Simulation summary

compound, symmetry, functional, result
Mn2Pd4InSn, #166, r2SCAN meta-GGA, total DOS at the Fermi energy calculated with SOC 0.37 per eV per atom
ordered SrZn2Sn1.5Ge0.5, #115, r2SCAN meta-GGA, total DOS at the Fermi energy calculated with SOC 0.26 per eV per atom
LaIrAl6, #123, r2SCAN meta-GGA, total DOS at the Fermi energy calculated with SOC 0.31 per eV per atom; E_coh (SOC) 4.57 eV per atom
HfCuGe, #62, r2SCAN meta-GGA, total DOS at the Fermi energy calculated with SOC 0.40 per eV per atom
Ag5AuSe4, C2/m, r2SCAN meta-GGA, total DOS at the Fermi energy calculated with SOC 0.19 per eV per atom
La2AuSn, Amm2, r2SCAN meta-GGA, total DOS at the Fermi energy calculated with SOC 0.77 per eV per atom
TaVB2, #38, r2SCAN meta-GGA, total DOS at the Fermi energy calculated with SOC 0.24 per eV per atom; E_coh (SOC) 7.00 eV per atom
RbMnHfS3, #63, r2SCAN meta-GGA, total DOS at the Fermi energy calculated with SOC 0.21 per eV per atom; E_coh (SOC) 4.65 eV per atom
LaCu2Sn, #194, r2SCAN meta-GGA, total DOS at the Fermi energy calculated with SOC 0.86 per eV per atom
Cu4Au3Zn4, #71, r2SCAN meta-GGA, total DOS at the Fermi energy calculated with SOC 0.25 per eV per atom
Ba2Pt6AlAs, R-3m, r2SCAN meta-GGA, total DOS at the Fermi energy calculated with SOC 0.42 per eV per atom
DyNiSn, #62, r2SCAN meta-GGA, total DOS at the Fermi energy calculated with SOC 0.54 per eV per atom
TiRhAuZn, #99, r2SCAN meta-GGA, total DOS at the Fermi energy calculated with SOC 0.60 per eV per atom
Mg2Au2Zn, P4/mbm, r2SCAN meta-GGA, total DOS at the Fermi energy calculated with SOC 0.31 per eV per atom
V5Ni4Pt, #123, r2SCAN meta-GGA, total DOS at the Fermi energy calculated with SOC 0.80 per eV per atom; E_coh (SOC) 4.89 eV per atom
WNi4Cu, #12, r2SCAN meta-GGA, total DOS at the Fermi energy calculated with SOC 0.87 per eV per atom; E_coh (SOC) 4.92 eV per atom
TiW4Si10, #139, r2SCAN meta-GGA, total DOS at the Fermi energy calculated with SOC 0.17 per eV per atom; E_coh (SOC) 5.75 eV per atom
ScZrW4, #216, r2SCAN meta-GGA, total DOS at the Fermi energy calculated with SOC 0.57 per eV per atom; E_coh (SOC) 6.69 eV per atom
SrLaNi2Sb2, #164, r2SCAN meta-GGA, total DOS at the Fermi energy calculated with SOC 0.33 per eV per atom
ordered W0.5Mo0.5Pt, #25, r2SCAN meta-GGA, total DOS at the Fermi energy calculated with SOC 0.66 per eV per atom
ThPa4O10, R-3m, r2SCAN meta-GGA, total DOS at the Fermi energy calculated with SOC 0.67 per eV per atom
V3W3Al2, #25, r2SCAN meta-GGA, total DOS at the Fermi energy calculated with SOC 0.85 per eV per atom; E_coh (SOC) 5.63 eV per atom
Ca3Te2, #166, r2SCAN+rVV10, total DOS at the Fermi energy calculated with SOC 0.25 per eV per atom
Ni3Pt, #139, r2SCAN meta-GGA, total DOS at the Fermi energy calculated with SOC 1.18 per eV per atom; E_coh (SOC) 4.80 eV per atom